[PBE+D3(BJ)] WSSe, 2D form, parallel-stacked bilayer with S in the hollow position: lattice constant a = 3.218 Å, mean distance to the nearest neighbour = 2.454 Å, height between the outermost atoms = 9.523 Å, spacing of the two layers' centres = 6.261 Å
[rev-vdW-DF2] BiSbSe3, 2D form: formation energy = -0.27 eV per atom
[MACE-MPA-0 (machine-learned potential)] NiPdGe2 (space group Pmc21, No. 26): volume = 15.1 Å³ per atom
[DFT-HSE06] GeC, sheet, two layers, parallel, C over C: calculated band gap = 2.14 eV
[PET-MAD-S 1.6 (machine-learned potential)] InGaAsBi (space group Pmm2, No. 25): formation energy = -0.17 eV per atom
[PET-OMAD-S+D3(BJ) (machine-learned potential)] ordered AlSb0.5As0.5 (space group P-4m2, No. 115), periodic 3/3 multilayer: volume = 25.1 Å³ per atom
[DFT-PBEsol] NbHfC2 (space group P-6m2, No. 187): density of states within about 0.4 eV of the Fermi level = 0.280 states/eV per atom
[PET-MAD-S 1.6 (machine-learned potential)] HgCdSeTe (space group R3m, No. 160): formation energy = -0.45 eV per atom